Simulation summary

Within MGGAC, CaAsH (space group P21/m) is found to have a calculated energy band gap of 1.11 eV.
Within r²SCAN50, BeO (space group I4/m) is found to have a calculated energy band gap of 11.67 eV. In experiments on BeO (P63mc), the band gap is 10.6 eV.
Within HSEsol, V<sub>2</sub>Ga (space group I4/mmm) is found to have a calculated energy band gap of 0.00 eV.
MgBiS2Br (space group C2/m) was studied in MS-B86bl, where its calculated energy band gap equals 2.47 eV.
CdSnSiO<sub>5</sub> (space group C2/c) was studied in HSE, where its calculated energy band gap equals 4.20 eV.
Within DD-RSH-CAM, Ga<sub>2</sub>Al<sub>3</sub>As<sub>5</sub> (space group C2) is found to have a calculated energy band gap of 2.07 eV.
MgZnO2 (space group R3m) was studied in GGA-PBEsol, where its calculated energy band gap equals 1.43 eV. In the lab, Mg0.5Zn0.5O (alloy) shows a band gap of 4.5 eV (film, metastable solid solution).
Within evGW@r²SCAN, Ge<sub>2</sub>BiSbSe<sub>5</sub> (space group Cm) (-0.5% uniaxial strain along [100]) is found to have a calculated energy band gap of 0.25 eV.